Simulation summary

Compound & Symmetry & Functional & Formation energy [eV per atom] \\
\hline
Cs$_{2}$Ni$_{5}$Co$_{2}$O$_{6}$(AsO$_{4}$)$_{2}$ & P-1, no. 2 & r2SCAN+U+rVV10 & -1.44 \\
Y2Pd5Si2 & P4/mmm & r²SCAN & -0.97 \\
Mg$_{2}$TeSe & I-42d, no. 122 & r²SCAN & -1.25 \\
Ta2NbN3 & P-62m & r²SCAN & -1.34 \\
RhSiTe & Pbca, no. 61 & r2SCAN+rVV10 & -0.57 \\
Ag$_{2}$BiIF$_{4}$ & Pnma, no. 62 & HSE & -1.61 \\
TiTa$_{4}$Mo$_{3}$Te & P4/nmm, no. 129 & rev-vdW-DF2 & -0.24 \\
CsLi$_{3}$Ba$_{4}$As$_{3}$ & P-6m2, no. 187 & r2SCAN+rVV10 & -0.93 \\
DyMgB5O10 & P21/c & r²SCAN & -2.92 \\
Pb2Re2O7 & Fd-3m & r²SCAN & -1.49 \\
CuZn$_{2}$AlSi$_{2}$O$_{8}$ & R3, no. 146 & HSE & -2.28 \\
Mg3V2O8 & Cmce & r2SCAN+U & -2.77 \\
AgAuZn$_{2}$ & Fm-3m, no. 225 & r²SCAN & -0.16 \\
Ni5Zn8 & I-43m & r²SCAN & -0.19 \\
Ag8In8AsTe7S7At & P1 & HSEsol & -0.40 \\
FeTaO4 & I41md & r2SCANh & -2.57 \\